DFT results

At the DFT-r2SCAN level, defect complex of an oxygen vacancy and an added hydrogen atom near the a-Hf0.5Zr0.5O2/a-SiO2 heterointerface (in the amorphous Hf0.5Zr0.5O2, 0.3 Å away from interface 1) (remark: one site in one model; a lower structure may be missing; the passivant doesn't stay bonded at the defect; includes a wider rearrangement of the stack; not checked against measurements) shows an Eb (positive if bound) vs. interstitial H 4.0 Å into amorphous SiO2, EF at the valence band maximum of amorphous Hf0.5Zr0.5O2 of 0.64 eV.